At the r²SCAN level, an In atom (bonded to 6 O; to 7 O without the defect; 3.68 Å from the defect) at an O vacancy (charge +2; the missing O was bonded to 1 In and 2 Zn; nearest metals In at 2.2 Å, Zn at 2.3 Å, Zn at 2.5 Å, In at 3.2 Å and In at 3.7 Å) in In-Zn-O in the amorphous phase (In:Zn at. ratio 5:1) (remark: such values missed their lab check, which had only other elements; a learned potential made the glass; the sign means little, as η is near 1) shows an indium-115 quadrupolar coupling C_Q of -264 MHz and a η (EFG) of 0.91.
At the r²SCAN level, an In atom (bonded to 5 O at 2.08 to 2.46 Å) in amorphous In-Ga oxide (In:Ga = 2:1) (defect-free, quenched sample 4) (remark: such values missed their lab check, which had only other elements; a learned potential made the glass) shows an indium-115 quadrupolar coupling C_Q of -190 MHz and a η (EFG) of 0.04.
According to r²SCAN, an In atom (bonded to 5 O; 2.91 Å from the defect) at an O vacancy (charge 0; the missing O was bonded to 1 In, 1 Ga and 1 Zn; nearest metals Ga at 1.7 Å, Zn at 1.8 Å, Zn at 2.6 Å, In at 2.9 Å and Ga at 3.7 Å) in a-InGaZnO (In:Ga:Zn = 2:1:2) (remark: such values missed their lab check, which had only other elements; a learned potential made the glass) has an indium-115 quadrupolar coupling C_Q of 210 MHz and a η (EFG) of 0.19.
According to r²SCAN, an In atom (bonded to 4 O; to 5 O without the defect; 3.18 Å from the defect) at interstitial H (charge -1; as a hydroxyl; nearest metals Zn at 2.4 Å, In at 2.5 Å, Zn at 2.6 Å, In at 2.8 Å and In at 3.1 Å) in In-Zn-O in the amorphous phase (In:Zn at. ratio 2:1) (remark: such values missed their lab check, which had only other elements; a learned potential made the glass; metals trap two of the electrons, and in HSE06 such forms are almost never as stable as charge +1; includes a lasting rearrangement of the glass) has an indium-115 quadrupolar coupling C_Q of -192 MHz and a η (EFG) of 0.46.
At the LAK on r2SCAN geometries level, an In atom (neighbours O at 2.03, 2.11, 2.13, 2.18 and 2.19 Å; nearest metal Ga at 3.18 Å; 2.44 Å from the defect) at an O vacancy (charge +2; the missing O was bonded to 2 In and 2 Ga; nearest metals Ga at 2.3 Å, In at 2.4 Å, Ga at 2.4 Å, In at 2.4 Å and Ga at 3.3 Å) in In-Ga-O in the amorphous phase (In:Ga at. ratio 1:2) (remark: such values missed their lab check, which had only other elements; a learned potential made the glass) shows an indium-115 quadrupolar coupling C_Q of 286 MHz and a η (EFG) of 0.79.
According to r²SCAN, an In atom (bonded to 4 O; to 5 O without the defect; 2.94 Å from the defect) at interstitial H (charge -1; as H on metal; nearest metals In at 1.8 Å, In at 2.7 Å, Zn at 2.9 Å, In at 2.9 Å and Zn at 3.5 Å) in In-Zn-O in the amorphous phase (In:Zn at. ratio 1:1) (remark: such values missed their lab check, which had only other elements; a learned potential made the glass; the structure isn't a minimum in HSE06; usually not the lowest form at this charge) has an indium-115 quadrupolar coupling C_Q of -192 MHz and a η (EFG) of 0.66.
At the LAK on r2SCAN geometries level, an In atom (bonded to 5 O; 2.88 Å from the defect) at interstitial H (charge +1; as a hydroxyl; nearest metals Zn at 2.3 Å, Ga at 2.5 Å, Ga at 2.6 Å, In at 2.6 Å and In at 2.9 Å) in a-InGaZnO (In:Ga:Zn = 2:1:3) (remark: such values missed their lab check, which had only other elements; a learned potential made the glass) shows an indium-115 quadrupolar coupling C_Q of 89 MHz.
At the LAK on r2SCAN geometries level, an In atom (bonded to 6 O; 3.71 Å from the defect) at an O vacancy holding one H (charge +1; as H on metal; the missing O was bonded to 4 In; nearest metals In at 2.0 Å, In at 2.2 Å, In at 2.2 Å, In at 2.3 Å and Ga at 3.3 Å) in a-InGaZnO (In:Ga:Zn = 3:2:1) (remark: such values missed their lab check, which had only other elements; a learned potential made the glass) shows an indium-115 quadrupolar coupling C_Q of 258 MHz.